Calculated properties

PBEsol+D3(BJ) run on SnGe3 in No. 63 finished: density of states within about 0.2 eV of the Fermi level = 0.045 states/eV per atom